Crystal & Symmetry & System & Method & Ionization potential [eV] \\
\hline
(010)-oriented HgCsBrI$_2$ surface & P2$_1$/m, no. 11 & 10.1 Å film & LDA & 6.17 \\
(010)-oriented CdAg$_2$GeSe$_3$Te surface & Cm, no. 8 & 8.4 Å film & HSE06 & 6.18 \\
(110)-oriented wurtzite-derived Mg$_2$SbN$_3$ surface & - & 10.2 Å film & PBEsol+D3(BJ) & 5.32 \\
SiC (carborundum) & - & P$_{Si}$ in a sheet, 2.78% P & TASK & 2.88 \\